DFT results

SevenNet-l3i5 (machine-learned potential) predicts that monoclinic LaBiO4 [No. 15] has a G_VRH of 45.09 GPa, an E_Hill of 118.5 GPa, a Poisson's ratio (Voigt–Reuss–Hill average) of 0.314, a polycrystalline longitudinal sound velocity of 4.708 km/s, a speed of sound (shear waves, polycrystal) of 2.453 km/s and a Debye temperature from elastic wave velocities of 329.8 K. LDA predicts that tetragonal Al3P2N [No. 115] has a calculated smallest valence-to-conduction band gap at the same k-point of 1.780 eV. PBEsol gives PbFCl-type lanthanum fluoroselenide [No. 129] a lowest optical-branch frequency at the BZ center (negative for an imaginary mode) of 80.95 cm^-1. PBEsol predicts that orthorhombic Al3BSbAs3 [No. 38] (remark: doubtful) has a low-frequency dielectric constant of 12.6. HSE06 predicts that rhombohedral Hf3Te2Se [No. 155] has a C44 of 115.5 GPa, a Poisson's ratio (Voigt–Reuss–Hill average) of 0.257, a polycrystalline longitudinal sound velocity of 4.351 km/s, a speed of sound (shear waves, polycrystal) of 2.489 km/s and a Debye temperature from elastic wave velocities of 294.1 K. r²SCAN predicts that tetragonal AlBP2 [No. 115] has an average volume per atom of 15.8 A^3/atom. r²SCAN predicts that trigonal La3SeS2 [No. 164] has an intrinsic resistivity at 300 K of 25.3 micro-ohm cm. PBEsol gives 4H-carborundum ((10-10) biaxial strain, ε = -1.5%) a calculated smallest valence-to-conduction band gap at the same k-point of 3.205 eV. As measured, unstrained SiC (cubic, F-43m) has a smallest direct gap of 6.0 eV (300 K). LDA predicts that monoclinic Sr2AgAuO4 [No. 12] has a CBM effective mass of 0.33 m₀. OFR2 predicts that rhombohedral LaNaO2 [No. 166] has an average volume per atom of 19.7 A^3/atom. HSE06 gives orthorhombic CdZr3N [No. 47] (at the lattice parameters of MgZr3N) a density of states within about 0.2 eV of the Fermi energy of 0.414 states/eV per atom. r²SCAN predicts that orthorhombic Si4C3Ge [No. 25] (pressurized to 6 GPa) has a lowest optical-branch frequency at the BZ center (negative for an imaginary mode) of 149.9 cm^-1.